Calculated properties

InGa4PAs4 (space group R3m), under biaxial strain of -0.75% in the (0001) plane; PBEsol; wavenumber of the lowest-lying optical phonon at the Brillouin zone centre (negative if imaginary) 36.53 cm⁻¹
Mo2Ru3Ni (space group P3m1), +1.5% [11-20]/[1-100] shear strain; PBEsol; wavenumber of the lowest-lying optical phonon at the Brillouin zone centre (negative if imaginary) 66.72 cm⁻¹